DFT results

formula	system	functional	remark	result
interstitial O in amorphous InGaZnO4 (cooled at 270 K/ps)	at a site where it rests at charge 0 as a peroxide ion, with O bonded to Zn at 1.94 Å, Zn at 1.98 Å, and O bonded to Zn at 1.93 Å, In at 2.15 Å, Fermi level at the conduction band minimum, against ½O2	r2SCAN meta-GGA	a learned potential made the glass; not checked against measurements, and a related check on crystals missed; one site in one model; includes a lasting rearrangement of the glass	formation energy (charge -2) -0.53 eV
interstitial oxygen near the interface between amorphous HfO$_{2}$ and the underlying amorphous InGaZnO$_{4}$	5.5 Å from interface 2 on the a-HfO$_{2}$ side, q = +2: 2 Hf + 1 O neighbours, q = -2: 3 Hf neighbours, E$_{F}$ = E$_{VBM}$(a-InGaZnO$_{4}$), O$_{2}$ molecule as reference	HISS	one site in one model; its depth differs with its charge; not checked against measurements	formation energy (charge +1) -0.92 eV; formation energy (charge -1) 3.48 eV
cyclo[CCHCHCHCH] adsorbed on Si-terminated IrSi(011) (axes b < a < c) precovered with 15.3 Si per nm²	slab cell with a surface area of 1.57 nm²	r²SCAN+rVV10//rev-vdW-DF2	the same calculation in rev-vdW-DF2 missed its lab check on clean surfaces; the surface itself rearranges; an adsorbed state may be short-lived; the layer is metastable	formation energy (against CH4(g) and H2(g)) 5.83 eV; change in adsorption energy from the clean surface (positive if weaker) -0.19 eV
atomic H adsorbed on Ru(0001) precovered with 1.9 Me-amd per nm²	1.59 nm² cell, Me-amd: N,N'-dimethylacetamidinate	r²SCAN+rVV10//rev-vdW-DF2	the same calculation in rev-vdW-DF2 missed its lab check on clean surfaces	formation energy (against H2(g)) -0.56 eV
self-trapped holes (a peroxide at charge +2) in amorphous Ga-Zn oxide (Ga:Zn = 2:1)	within a few Å of a VBM O site (initial bond lengths: O–Ga 1.82 Å, O–Zn 1.85 and 1.91 Å), E$_{F}$ = E$_{CBM}$, vs. defect-free film	HISS	a learned potential made the glass; not checked against measurements, and a related check on crystals missed; one site in one model	formation energy (charge +2) 5.83 eV
fluorine incorporated in place of oxygen in an amorphous Ga-Zn-O network (Ga-to-Zn ratio of 1 to 2)	mean over sites, Fermi level at the conduction band minimum, against ½F$_{2}$ and ½O$_{2}$	HISS	a learned potential made the glass; not checked against measurements; some of its traps are shallow in r2SCAN, and may ionise in a larger cell	formation energy (charge -1) 0.09 eV
interstitial oxygen in amorphous indium gallium zinc oxide (In:Ga:Zn = 4:2:3)	at a site where it rests at charge 0 as a peroxide ion, with O bonded to Ga at 1.96 Å, Zn at 2.07 Å, and O bonded to Zn at 2.19 Å, In at 2.29 Å, In at 2.37 Å, Fermi level at the conduction band minimum, against ½O2	r2SCAN meta-GGA	a learned potential made the glass; not checked against measurements, and a related check on crystals missed; one site in one model	formation energy (charge -2) -0.13 eV
SiCH3(ads) on HfSi(210) (Si-term., b < c < a)	-	RPBE//rev-vdW-DF2	the same calculation in rev-vdW-DF2 missed its lab check	formation energy (against CH4(g), SiH4(g) and H2(g)) 0.80 eV
interstitial oxygen near the interface between amorphous Al$_{2}$O$_{3}$ and the underlying amorphous SiO$_{2}$	4.7 Å deep in amorphous Al$_{2}$O$_{3}$ measured from interface 1, +1 state with 2 Al and 1 O neighbours, -2 state with 3 Al neighbours, E$_{F}$ = E$_{VBM}$ of a-Al$_{2}$O$_{3}$, relative to free O$_{2}$ molecules	HISS	one site in one model; includes a wider rearrangement of the stack; its depth differs with its charge; not checked against measurements	formation energy (charge +1) 0.03 eV
chlorine interstitial in a-In$_{2}$O$_{3}$	site average, E$_{F}$ at the conduction-band edge, referenced to ½Cl$_{2}$	HSE06 (relaxed in HSE06)	a learned potential made the glass; not checked against measurements	formation energy (charge -1) -0.30 eV
atomic hydrogen on the nickel/silicon-terminated NiSi(111) surface precovered with chlorine at 6.9 atoms/nm²	slab cell with a surface area of 1.16 nm²	RPBE//rev-vdW-DF2	the same calculation in rev-vdW-DF2 missed its lab check on clean surfaces; the layer rearranges into a higher form than its reference, and a lower one may exist	formation energy (against H2(g)) 0.14 eV; change in adsorption energy from the clean surface (positive if weaker) 0.67 eV
CH$_{3}$C(CH)O* on Pt(111)	-	rev-vdW-DF2	this method missed its lab check	formation energy (against CH4(g), H2O(g) and H2(g)) 2.70 eV
interstitial H near the interface of Al2O3 on Al0.25Ga0.75N(0001)	0.9 Å into the Al0.25Ga0.75N from interface 2, the N face, (000-1), of Al0.25Ga0.75N against Al2O3, bonded to 1 N at charge +1, bonded to 2 Al at charge -1, Fermi level at the VBM of Al0.25Ga0.75N, against H2 molecules	HSE06 hybrid DFT	one site in one model; the H stays a proton, with its electrons on the stack's own atoms; not checked against measurements	formation energy (charge 0) 2.47 eV
interstitial hydrogen near the interface between amorphous HfO$_{2}$ and the underlying amorphous SiO$_{2}$	host a-HfO$_{2}$, depth from interface 1: 0.8 Å, bonded neighbors: 1 O at q = +1, 2 Hf at q = -1, Fermi level: VBM of a-HfO$_{2}$, reservoir: H$_{2}$ molecules	HISS	one site in one model; not checked against measurements	formation energy (charge +1) -3.56 eV; formation energy (charge -1) 4.94 eV
interstitial O$_{2}$ in an amorphous In–Ga–Zn oxide with atomic ratio In:Ga:Zn = 2:1:1	for E$_{F}$ at the CB minimum and a reservoir of O$_{2}$ gas, at the edge of a void where it settles at charge 0 as triplet O$_{2}$ with a 2.56 Å O–In bond, the remaining O having zero metal coordination	DD-PBE0	a learned potential made the glass; not checked against measurements, and a related check on crystals missed; without dispersion; one site in one model	formation energy (charge 0) 1.09 eV; formation energy (charge -1) -0.08 eV; formation energy (charge -2) -0.93 eV
interstitial In near the interface of amorphous SiO$_{2}$ on amorphous InGaZnO$_{4}$ (model 2)	0.6 Å into the amorphous SiO2 from interface 1, bonded to 6 O at charge +3, bonded to 6 O at charge +1, Fermi level at the VBM of amorphous InGaZnO4, against tetragonal In	r2SCAN meta-GGA	one site in one model; includes a wider rearrangement of the stack; not converged with the cell's size; not checked against measurements	formation energy (charge +3) -5.04 eV